First-principles data

[RPBE] Cd4SnSiO8 (space group I-4): volume per atom = 16.2 A^3/atom